Calculated properties

Task: estimate the HSE06 on r2SCAN+rVV10 geometries result for calcium-doped HfO$_2$, monoclinic P21/c polymorph, 6.25% cation-site substitution, 3.12% of O sites vacant as compensation (Hf$_{30}$Ca$_2$O$_{62}$ SQS supercell, one configuration, matched to the polar phase's (111) plane at +2% biaxial strain, own lowest-energy orientation) (remark: not checked against measurements).
Answer: highest filled level relative to the polar Pca21 film's (aligned at the anions) -0.11 eV and lowest empty level relative to the polar Pca21 film's (aligned at the anions) -0.22 eV